Calculations on the NiAs-type BiNi (10-10) surface (space group P6_3/mmc, No. 194) (14.2 Å thick film) with PW91 yield a theoretical bandgap of 0.0 eV. In the lab, bulk BiNi (B8_1, P63/mmc) shows a band gap of 0 eV (a metal, no gap).
Calculations on ScInAl6N8 (space group Cm, No. 8) with HSE03 yield a theoretical bandgap of 3.5 eV.